Calculated properties

r2SCAN+rVV10 predicts that a C atom (in C8H19HfN2O2; bonded to 3 H and N; one of 2 alike) of the adsorbed product of the step O-Hf(NEtMe)3* + AcOH → O-Hf(NEtMe)2(OAc)* + HNEtMe (earlier: Hf(NEtMe)4 binds at O-H and loses NEtMe as HNEtMe) on OH-terminated α-cristobalite SiO2(101) bearing 4.9 single Si–OH groups per square nanometer (θ = 0.61 nm⁻²) (remark: the product may have lower forms) has a distance from C to its nearest bonded H neighbour of 1.09 Å, a largest bonded C–H distance of 1.10 Å, an internuclear distance of the carbon-nitrogen bond of 1.45 Å and a height z (z = 0 at the top heavy atom of the adsorbate-free surface) of 2.8 Å.
r2SCAN+rVV10 gives a C atom (in CH3; bonded to 3 H, and to Ti of the surface; one of 2 alike) of the adsorbed product of the step AlMe2* → AlMe* + Me* (earlier: AlMe3 monomer dissociates at its bond to Me) on pristine TiN(100) (θ = 0.86 nm⁻²) (remark: the program warned about the relaxation's electronic state; the product may have lower forms) a distance from C to its nearest bonded H neighbour of 1.09 Å, a largest bonded C–H distance of 1.10 Å, a C(adsorbate)-Ti(surface) bond distance of 2.14 Å and a height z (z = 0 at the top heavy atom of the adsorbate-free surface) of 2.3 Å.
r2SCAN+rVV10 gives a C atom (bonded to 3 H and N; one of 6 alike) of intact adsorbed HfCp(NMe2)3 on bare GaAs(110) (coverage 0.74 per nm²) a distance from C to its nearest bonded H neighbour of 1.09 Å, a largest bonded C–H distance of 1.10 Å, an internuclear distance of the carbon-nitrogen bond of 1.47 Å and a height z (z = 0 at the top heavy atom of the adsorbate-free surface) of 1.6 Å.
r2SCAN+rVV10 predicts that a C atom (bonded to 3 H and N; one of 2 alike) of intact adsorbed SiMe3(NMe2) on adsorbate-free Cu(100) (θ = 0.99 nm⁻²) has a distance from C to its nearest bonded H neighbour of 1.09 Å, a largest bonded C–H distance of 1.10 Å, an internuclear distance of the carbon-nitrogen bond of 1.48 Å and a height z (z = 0 at the top heavy atom of the adsorbate-free surface) of 2.8 Å.
r2SCAN+rVV10 predicts that a C atom (bonded to 3 H and N; one of 8 alike) of intact adsorbed Zr(NMe2)4 on adsorbate-free W(110) (θ = 0.88 nm⁻²) (remark: at best metastable, as a reacted form is lower) has a distance from C to its nearest bonded H neighbour of 1.09 Å, a largest bonded C–H distance of 1.11 Å, an internuclear distance of the carbon-nitrogen bond of 1.47 Å and a height z (z = 0 at the top heavy atom of the adsorbate-free surface) of 2.9 Å.
r2SCAN+rVV10 predicts that a C atom (in C12H30N4W; bonded to 3 H and N; one of 4 alike) of reacted W(NtBu)2(NMe2)2 (split into C10H24N3W (on N and Ta) and C2H6N (on Ta)) on bare cubic TaN(100), distorted (coverage 0.65 per nm²) (remark: the thin slab distorts; the surface is metastable, as it has a lower form; other products may be lower) has a distance from C to its nearest bonded H neighbour of 1.09 Å, a largest bonded C–H distance of 1.11 Å, an internuclear distance of the carbon-nitrogen bond of 1.46 Å and a height z (z = 0 at the top heavy atom of the adsorbate-free surface) of 2.2 Å.
r2SCAN+rVV10 predicts that a C atom (bonded to 3 H and Pt; one of 2 alike) of intact adsorbed Pt(MeCp)Me3 on bare RuAl(110) (coverage 1.00 per nm²) (remark: partly dissociated, with a bond stretched by over 18%; at best metastable, as a reacted form is lower) has a distance from C to its nearest bonded H neighbour of 1.09 Å, a largest bonded C–H distance of 1.10 Å, an internuclear distance of the carbon-platinum bond of 2.09 Å and a height z (z = 0 at the top heavy atom of the adsorbate-free surface) of 3.2 Å.
r2SCAN+rVV10 gives a C atom (bonded to 3 H and Al; one of 2 alike) of intact adsorbed AlMe2(OiPr) on β-Si3N4(0001) with 6.0 F and 6.0 NH per nm² (coverage 0.67 per nm²) (remark: at best metastable, as a reacted form is lower) a distance from C to its nearest bonded H neighbour of 1.09 Å, a largest bonded C–H distance of 1.10 Å, an internuclear distance of the carbon-aluminum bond of 1.95 Å and a height z (z = 0 at the top heavy atom of the adsorbate-free surface) of 2.6 Å.
r2SCAN+rVV10 gives a C atom (in C2H4; bonded to 2 H and C, and to Ge of the surface; one of 2 alike) of reacted C2H4 (inserted into a surface Ge-Ge bond) on Ge(100)(2×1) with 0.5 ML OH and 0.5 ML H paired on each dimer, with OH confined to one side of the row (θ = 0.78 nm⁻²) (remark: other products may be lower) a distance from C to its nearest bonded H neighbour of 1.09 Å, a largest bonded C–H distance of 1.10 Å, a bond distance R(C–C) of 1.52 Å, a C(adsorbate)-Ge(surface) bond distance of 1.98 Å and a height z (z = 0 at the top heavy atom of the adsorbate-free surface) of 0.0 Å.
r2SCAN+rVV10 gives a C atom (in C4H10Al; bonded to 2 H, C and Al, and to Al of the surface) of reacted AlEt3 (split into C4H10Al (on Al and N) and C2H5 (on Al)) on pristine AlN(10-10) (θ = 1.08 nm⁻²) (remark: other products may be lower) a distance from C to its nearest bonded H neighbour of 1.09 Å, a largest bonded C–H distance of 1.12 Å, a bond distance R(C–C) of 1.55 Å, an internuclear distance of the carbon-aluminum bond of 2.17 Å, a C(adsorbate)-Al(surface) bond distance of 2.16 Å and a height z (z = 0 at the top heavy atom of the adsorbate-free surface) of 2.1 Å.
r2SCAN+rVV10 gives a C atom (in C4H9S; bonded to 3 H and C) of reacted BuSH (split into C4H9S (on Zr) and H (on O)) on bare monoclinic ZrO2(-111) (coverage 0.75 per nm²) (remark: other products may be lower) a distance from C to its nearest bonded H neighbour of 1.09 Å, a largest bonded C–H distance of 1.10 Å, a bond distance R(C–C) of 1.52 Å and a height z (z = 0 at the top heavy atom of the adsorbate-free surface) of 2.7 Å.
r2SCAN+rVV10 gives a C atom (bonded to 3 H and Si; one of 3 alike) of intact adsorbed SiMe3Cl on La2O3(0001) (hexagonal phase, clean surface) (θ = 0.83 nm⁻²) (remark: at best metastable, as a reacted form is lower) a distance from C to its nearest bonded H neighbour of 1.09 Å, a largest bonded C–H distance of 1.10 Å, an internuclear distance of the carbon-silicon bond of 1.87 Å and a height z (z = 0 at the top heavy atom of the adsorbate-free surface) of 2.7 Å.
r2SCAN+rVV10 predicts that a C atom (bonded to 2 H, N and C; C-N 1.47 Å, C-C 1.52 Å; one of 3 alike) of intact adsorbed Zr(NEtMe)4 on adsorbate-free Ir(111) (θ = 0.63 nm⁻²) has a distance from C to its nearest bonded H neighbour of 1.10 Å, a largest bonded C–H distance of 1.12 Å and a height z (z = 0 at the top heavy atom of the adsorbate-free surface) of 2.7 Å.
r2SCAN+rVV10 predicts that a C atom (in C4H10Ga; bonded to 2 H, C and Ga; one of 2 alike) of reacted GaEt3 (split into C4H10Ga (on Ge) and C2H5 (on Si)) on bare Si0.5Ge0.5(100), with buckled dimers (p(2×2)) (coverage 0.82 per nm²) (remark: one random arrangement of the alloy; other products may be lower) has a distance from C to its nearest bonded H neighbour of 1.09 Å, a largest bonded C–H distance of 1.10 Å, a bond distance R(C–C) of 1.53 Å, an internuclear distance of the carbon-gallium bond of 1.97 Å and a height z (z = 0 at the top heavy atom of the adsorbate-free surface) of 2.4 Å.
r2SCAN+rVV10 gives a C atom (in C4H11O3P; bonded to 2 H, C and P) of reacted BuPO3H2 (bonded to the surface, from which Cl came loose) on Si(100)-(2×1), with one Cl on each dimer atom (coverage 0.42 per nm²) (remark: other products may be lower) a distance from C to its nearest bonded H neighbour of 1.09 Å, a largest bonded C–H distance of 1.10 Å, a bond distance R(C–C) of 1.53 Å, an internuclear distance of the carbon-phosphorus bond of 1.77 Å and a height z (z = 0 at the top heavy atom of the adsorbate-free surface) of 2.4 Å.
r2SCAN+rVV10 gives a C atom (in C6H18N3Si; bonded to 3 H and N; 3.3 Å above the adsorbate-free surface's top heavy atom) of reacted SiH(NMe2)3 (split into C6H18N3Si (on Pd) and H (on Pd)) on bare Pd(111) (coverage 0.95 per nm²) (remark: other products may be lower) a distance from C to its nearest bonded H neighbour of 1.09 Å, a largest bonded C–H distance of 1.10 Å and an internuclear distance of the carbon-nitrogen bond of 1.45 Å.
r2SCAN+rVV10 predicts that a C atom (bonded to 3 H and Zn, and to Mo of the surface) of intact adsorbed ZnMe2 on bare Mo(110) (coverage 0.89 per nm²) (remark: at best metastable, as a reacted form is lower) has a distance from C to its nearest bonded H neighbour of 1.09 Å, a largest bonded C–H distance of 1.10 Å, an internuclear distance of the carbon-zinc bond of 1.99 Å, a C(adsorbate)-Mo(surface) bond distance of 2.69 Å and a height z (z = 0 at the top heavy atom of the adsorbate-free surface) of 2.8 Å.